detailed balance with unit sticking on optB88-vdW//rev-vdW-DF2 run on AlH2F adsorbed on RuAl(110) exposing both Al and Ru atoms (remark: the same calculation in rev-vdW-DF2 missed its lab check on binding energies) finished: log10 of the thermal desorption rate constant k_des in s⁻¹ at 200 °C = -21.4, log10 of the thermal desorption rate constant k_des in s⁻¹ at 300 °C = -14.9, log10 of the thermal desorption rate constant k_des in s⁻¹ at 400 °C = -10.3